Computed values

Formula	Symmetry	Case	Method	Result	observed
GaBi	-	(110) film, about 11 Å thick, with P for the outermost Bi	GGA-PBEsol	mean distance to the nearest neighbour 2.539 Å; height between the outermost atoms 8.463 Å; distance from a replaced site to the nearest atom of the rest of the film 2.340 Å	-
InAl₂BP₄(112̄0) surface	P3m1	slab thickness = 7.5 Å	PBE0@PBE	ionization energy 6.03 eV	-
KNaLi₂Se₂ (potassium sodium lithium selenide)	P4mm	phosphorus at the selenium position (site 1 of 2), 25% P doping, +1% biaxial strain in the (001) plane	GGA-PBE	lattice constant a 4.409 Å; lattice constant c 7.107 Å; mean distance from the doped site to its 4 nearest neighbours 2.649 Å; change in volume per atom -0.038 %	-
Li2Ca	Fd-3m	neutral Li vacancy, 24-atom cell, Li-rich	GGA-PBEsol	formation energy 0.68 eV	-
cubic TiS2	Fd-3m	-	GGA-PBE	lattice constant a 9.817 Å; density 3.145 g/cm³; mean distance to the nearest neighbour 2.433 Å; shortest distance between two atoms 2.433 Å	TiS2 (P-3m1): density = 3.22 g/cm³ (approximate)
K₂NaCl₃ (potassium sodium chloride)	I4/mmm	(110) facet, slab thickness = 12.4 Å	GGA-PBE	surface energy 0.09 J/m²	-
MgCd₄ZnSe₆ (magnesium cadmium zinc selenide)	Pm	tellurium at the selenium position (site 2 of 6), sublattice concentration 1/12	DFT-LDA	substitution energy 0.53 eV	-
Ge7Sn	P3m1	neutral Sn interstitial, 32-atom cell	GGA-PBEsol	largest shift of a host atom 1.727 Å	-